1. reduced-density amorphous InGaZnO4 (ρ = 5.24 g cm⁻³), O atom (neighbours Ga at 1.82 Å (which has 4 O), Zn at 2.03 Å (3 O), In at 2.12 Å (5 O); 3.04 Å from the defect) at an O vacancy (charge +1; the missing O was bonded to 1 Ga and 2 Zn; nearest metals Ga at 1.5 Å, Zn at 1.8 Å, Zn at 2.1 Å, Zn at 3.4 Å and Ga at 3.6 Å): HSE06 on r2SCAN geometries (remark: not checked against measurements; a learned potential made the glass; this form is never the stable one in HSE06) oxygen-17 isotropic hyperfine coupling (HFC) -84.0 MHz, smallest-magnitude ¹⁷O A-tensor principal component -72.0 MHz, ¹⁷O hyperfine principal value (intermediate in magnitude) -72.0 MHz, largest-magnitude principal value of the ¹⁷O hyperfine tensor -106 MHz